Simulation summary

crystal, functional, result, experiment
B1 SrO, RPBE, highest Γ-point phonon frequency including LO-TO splitting 433 cm^-1; longitudinal optical phonon frequency at the Γ point 433 cm^-1, zone-centre LO phonon = 487 cm⁻¹ (cubic)
zero-dimensional perovskite Cs4PbBr6, DFT-PBEsol, highest Γ-point phonon frequency including LO-TO splitting 128 cm^-1, -